Calculated properties

With harmonic transition-state theory on RPBE//rev-vdW-DF2, we obtain for the reaction CH3NH2* → CH3NH* + H* on Ru(10-15) a log10 of the forward rate coefficient in s⁻¹ at 200 °C of 4.6, a log10 of the forward rate coefficient in s⁻¹ at 300 °C of 6.1, a log10 of the forward rate coefficient in s⁻¹ at 400 °C of 7.1, a 300 °C reverse rate constant per site at unit coverages, log10(k/s⁻¹) of 1.0 and a log10 of the reactive sticking coefficient at 300 °C of -3.2.